orthorhombic Zr<sub>3</sub>C<sub>2</sub>N (Immm, orthorhombic) by r2SCAN -> mean density of states in a window of roughly ±0.2 eV centred on E<sub>F</sub> 0.194 states/eV per atom
rhombohedral Ba<sub>4</sub>RhAg<sub>3</sub> (R-3m, rhombohedral) by HSE06 -> calculated E<sub>gap</sub> 0.00 eV
C2H8MgN2O4Se2 (P21/c), at 8 GPa by HSE06+D3 -> calculated minimum direct band gap 4.507 eV
tetragonal CrPt<sub>4</sub>Pd<sub>3</sub> (I4/mmm, tetragonal) by LDA -> net spin moment 0.29 μB/atom
BaCaZr2O6 (Amm2) by PBEsol -> formation energy -3.35 eV/atom
cubic HfPd<sub>7</sub> (Fm-3m, cubic), P = 4.5 GPa by HSE06 -> mean density of states in a window of roughly ±0.2 eV centred on E<sub>F</sub> 0.342 states/eV per atom
SrNbF6 (Fm-3m) by PBEsol+DMFT -> calculated E<sub>gap</sub> 1.17 eV
rhombohedral TiAg<sub>2</sub>Al<sub>4</sub> (R-3m, rhombohedral) by MACE-MPA-0 (machine-learned potential) (remark: without LO-TO splitting) -> highest-frequency Γ mode without LO–TO splitting 284 cm^-1
orthorhombic Mn<sub>3</sub>FeCo<sub>2</sub>Ni<sub>6</sub> (Pmm2, orthorhombic), biaxially strained by -2% in the (001) plane by PET-OMat-S (machine-learned potential) -> atomic volume 11.0 Å³ per atom
tetragonal TaZnTl<sub>2</sub> (P4/mmm, tetragonal) by BEEF-vdW -> calculated E<sub>gap</sub> 0.00 eV
rhombohedral Y<sub>3</sub>AlO<sub>6</sub> (R-3, rhombohedral), P = 9 GPa by optB86b-vdW (remark: doubtful: it includes the strain energy of another functional's geometry) -> enthalpy with the R3 phase taken as zero -49.76 meV atom⁻¹
trigonal PbZn<sub>2</sub>Se<sub>2</sub>Te (P3m1, trigonal) by SCAN (remark: doubtful: it includes the strain energy of another functional's geometry) -> formation energy -0.48 eV/atom